Calculated properties

When amorphous indium zinc oxide (1:5 In:Zn) with one O replaced by N (O site, originally CN = 4 with r(Zn–O) = 1.98, 2.01 Å and r(In–O) = 2.16, 2.23 Å) is calculated with DFT-HSE06 (remark: a learned potential made the glass; not checked against measurements, and a related check on crystals missed; the RPA puts such levels lower in energy; one site in one model), the charge-state transition level (+/-) under the CBM is 0.71 eV. We ran rev-vdW-DF2 on solid Rh2(C14H18)(CO)4 (C14H18 has SMILES CC1=C(C)C2=C(C)C(C)=C(C)C2=C1C) (molecular crystal, space group P21/c, 4 formula units per primitive cell) (remark: this method missed its lab check on differences between like compounds; this functional's sublimation energies depend on the pseudopotentials) and found that its static-lattice sublimation energy is 121.9 kJ mol⁻¹, its Δ_subH at 298 K (approximated by static Δ_subE − 2RT) is 117.0 kJ mol⁻¹, its ΔE (crystal → unrelaxed gas-phase molecules) is 124.6 kJ mol⁻¹ and its molecular relaxation energy (gas-phase minimum minus isolated molecule at its crystal geometry) is -2.7 kJ mol⁻¹. When a C atom (bonded to 2 O, and to O of the surface) of intact adsorbed CO2 on clean amorphous InGaZnO4 (coverage 0.86 × 10¹⁴ cm⁻²) is calculated with HSE06 ΔSCF on r2SCAN+rVV10 geometries (remark: its lab check passed, but had no case like this; one small patch, and a learned potential made the glass; a bond of the surface opens; less sure, as electrons probably drifted into a level that the hole pulls down), the C 1s BE (vs. E_vac of the adsorbate-free surface, one-point calibration to experiment) is 296.09 eV. When the gas-phase reaction WCl5(thf) → WCl5 + THF (thf: tetrahydrofuran) is calculated with ωB97M(2)//PBE0-D3(BJ) (remark: this method missed its lab check; spin-orbit coupling is treated only roughly), the ΔH_diss(298 K) of the bond is 104.4 kJ mol⁻¹. When the band of the Si-H stretch of SiH2 bonded to two Si (2 modes per cell) at the reacting site after the step Si2H6(g) → Si2H5* + H* (at two bonded surface atoms (bare Si and bare Si)) on otherwise H-passivated (110) surface of Si (in-plane cell area of 1.3 nm²) is calculated with r2SCAN+rVV10 (remark: the product may have lower forms), the minimum harmonic wavenumber among the band's modes is 2156 1/cm, the harmonic wave number of the uppermost mode in the band is 2179 1/cm, the harmonic vibrational wavenumber for light polarised along the surface normal is 2158 1/cm and the IR frequency in the harmonic approximation, with the E-field along the surface is 2170 1/cm. When the elementary step Al(C2H5)Cl2* → Al(C2H5)Cl* + Cl* at the Al/Ni-terminated (110) surface of NiAl is calculated with optB88-vdW//rev-vdW-DF2 (remark: this method puts whole depositions too far uphill), the reaction energy relative to isolated adsorbed species, without coadsorbate interactions is 0.38 eV. When the NiSi(111) slab with one W atom substituted at the Ni site 1.7 Å below its Ni/Si-terminated surface (c > a > b cell setting) is calculated with rev-vdW-DF2, the Δz of W from the topmost clean-surface atoms (positive outward) is -1.54 Å, the off-centre displacement of the tungsten atom is 0.19 Å, the shortest d(W–Si) is 2.42 Å, the shortest d(W–Ni) is 2.67 Å, the AIM atomic charge q_W is -0.01 e and the maximum host-atom displacement is 0.32 Å. When the ligand transfer F* + BCl3 → Cl* + BFCl2, which hands Cl to a top Hf atom (originally bonded to 5 F and 3 O; already with 2 Cl in place of as many F; already 2.8 Å from its original site) on F-covered monoclinic HfO2(-111), 18.3 F atoms/nm² (surface area of 1.31 nm² per cell) is calculated with HSE06-D3(BJ)//r2SCAN+rVV10 (remark: not checked against measurements; other bonds change too; the starting surface has a lower form; the surface is metastable, as it has a lower form), the energy of reaction between the separated reactants and the separated products is -0.24 eV, the energy of reaction from the isolated reactants to the adsorbed products, without desorption is -1.27 eV and the desorption energy of the volatile product is 1.03 eV.